Within vdW-DF-C09, orthorhombic ordered Si1.5Ge0.5C (No. 44) is found to have a heat of formation of 0.11 eV per atom.